β-Si3N4, started as P63 | PBEsol+D3 | ΔE relative to P63/m: 0.00 meV per atom